We ran revPBE on YLuAl2O6 (space group P-3m1) and found that its hole mass (harmonic mean over directions) is 1.284 m_e.
When h-BN (space group P63/mmc) (at 4.5 GPa) is calculated with r2SCAN+rVV10 (remark: doubtful), the hole mass (harmonic mean over directions) is 0.901 m_e.
When LaScS3 (space group P3m1, #156) is calculated with PBE, the hole mass (harmonic mean over directions) is 0.482 m_e.
When Ga3AlO6 (space group R3, #146) (+1.6% biaxial strain in the (0001) plane, other dimensions held) is calculated with r2SCAN, the hole mass (harmonic mean over directions) is 1.638 m_e and the mean in-plane stress, positive in tension is 9.378 GPa.
When GeC5 (space group P3m1, #156) (+1.2% biaxial strain in the (0001) plane) is calculated with r2SCAN, the hole mass (harmonic mean over directions) is 0.420 m_e, the energy relative to the unstrained cell is 4.650 meV/atom and the mean in-plane stress, positive in tension is 8.156 GPa.
We ran rev-vdW-DF2 on AlB5N6 (space group P-62m, #189) (+1.5% uniaxial strain along [1-100]) and found that its hole mass (harmonic mean over directions) is 1.016 m_e, its energy relative to the unstrained cell is 4.251 meV/atom and its uniaxial stress, positive in tension is 9.453 GPa.
When K2TeOF4 (space group Cmcm) (at 3 GPa) is calculated with PBEsol (remark: doubtful), the hole mass (harmonic mean over directions) is 6.549 m_e.
We ran PBEsol+U on CuSbF4 (space group R-3m, #166) (remark: doubtful) and found that its hole mass (harmonic mean over directions) is 5.348 m_e.